compound, space group, case, theory, remark, formation energy [eV]
YbSi3, I4/mmm, "neutral B interstitial, 64-atom cell, Yb-rich", SG4, doubtful: it includes the strain energy of another functional's geometry, 1.66
CuI3, P-1, "neutral Cu vacancy, 32-atom cell, Cu-rich", HSE, doubtful: it includes the strain energy of another functional's geometry, 1.06
Y3Cu2Ga7, C2/m, "neutral Cu vacancy, 36-atom cell, from the pure elements", GGA-PBEsol, doubtful: it relaxed to a cell whose proportions differ from the given one's by over 8%, 0.55
W2Mo4C5Si, P3m1, "neutral W on the Mo site (site 4 of 4), vs. pure elements, 48 atoms/cell", GGA-PBEsol, -, -0.05
Pt3Au, Pmmm, "neutral Pt vacancy (next to 4 Au and 8 Pt), Pt-rich limit, 32-atom supercell", SevenNet-l3i5 (machine-learned potential), -, 0.60
KAgSiF6, P312, "neutral native K interstitial, vs. pure elements, 27 atoms/cell", r²SCAN, -, -1.13
Ti2Mo8Ge3Si3, P1, "neutral Si vacancy (site 2 of 2), 32-atom cell, from the pure elements", r²SCAN, -, 3.21
Mg2IrAl3, P63/mmc, "neutral Al on the Mg site, vs. pure elements, 36 atoms/cell", DFT-LDA, doubtful: it includes the strain energy of another functional's geometry, 0.51
MoNi3, P63/mmc, "neutral Mo vacancy, Ni-rich limit, 24-atom supercell", MS-PBEl, doubtful: it includes the strain energy of another functional's geometry, 1.18
V2TiMoS8, Pmm2, "neutral Mo-on-V antisite (site 1 of 2), 24-atom cell, from the pure elements", SCAN+rVV10, doubtful: it includes the strain energy of another functional's geometry, 0.59
Ba2Sr2Cu, P4/mmm, "neutral native Sr interstitial, vs. pure elements, 30 atoms/cell", r²SCAN, "doubtful: the cell, or its vacuum, may be too small for this result", 0.83
InAl5Sb6, Pm, "neutral Sb vacancy (site 4 of 6), vs. pure elements, 24 atoms/cell", PBEsol+D3(BJ), doubtful: it includes the strain energy of another functional's geometry, 3.20
AuAsS4, P-1, "neutral S vacancy (site 2 of 4), 36-atom cell, from the pure elements", MACE-MPA-0 (machine-learned potential), doubtful: it includes the strain energy of another functional's geometry, 0.63
LaPdGa5, P4/mmm, "neutral interstitial C, vs. pure elements, 28 atoms/cell", OFR2, doubtful: it includes the strain energy of another functional's geometry, 1.01
Sc2ZrS3, P63/mmc, "neutral native S interstitial, vs. pure elements, 36 atoms/cell", r²SCAN, -, 1.68
K2LaRuO6, Fm-3m, "neutral O vacancy, vs. pure elements, 30 atoms/cell", SevenNet-0 (machine-learned potential), -, 0.09
YAuSi, P63/mmc, "neutral Si vacancy, 24-atom cell, from the pure elements", r2SCAN+D3(BJ)-ATM+SOC, doubtful: it includes the strain energy of another functional's geometry, 2.22
VSb2Se4, C2/m, "neutral Sb vacancy (site 1 of 2), vs. pure elements, 28 atoms/cell", HSE, doubtful: it includes the strain energy of another functional's geometry, 1.36
Sn3Ge2SiN8, Cm, "neutral Si on the Sn site (4-fold site), vs. pure elements, 28 atoms/cell", GGA-PBEsol, doubtful: the cell isn't fully relaxed, -1.70
Rh5GaS8, I-4m2, "neutral Rh vacancy (4-fold site), vs. pure elements, 28 atoms/cell", SevenNet-0 (machine-learned potential), -, 0.78
Sn2Si5C, Pm, "neutral Si on the C site, vs. pure elements, 32 atoms/cell", r²SCAN, -, -2.84
Sc8InS4, I4/m, "neutral Sc interstitial, 26-atom cell, from the pure elements", GGA-PBEsol, -, 2.63
PtAuBi6, C2/m, "neutral Au vacancy, vs. pure elements, 32 atoms/cell", r²SCAN, -, 0.47
Ca2MgPt4Al3, P-4m2, "neutral Ca vacancy, 40-atom cell, from the pure elements", HSE, doubtful: it includes the strain energy of another functional's geometry, 3.10